First-principles data

HfH2SeS (C2/m, No. 12)
functional: r2SCAN+D3(BJ)
average distance from Se to its 4 nearest neighbors: 2.790 Å
average distance from S to its 4 nearest neighbors: 2.664 Å

ordered Sc2Te0.5Se2.5 (C2, No. 5)
functional: DFT-HSE06
average distance from Se to its 4 nearest neighbors: 2.719 Å
average distance from Te to its 4 nearest neighbors: 2.865 Å

Mg2CdZnSeS3 (Cm)
functional: DFT-r2SCAN
average distance from Se to its 4 nearest neighbors: 2.548 Å
average distance from S to its 4 nearest neighbors: 2.452 Å

Mg2CdSe3 (Cc, No. 9)
functional: DFT-r2SCAN
average distance from Se to its 4 nearest neighbors: 2.602 Å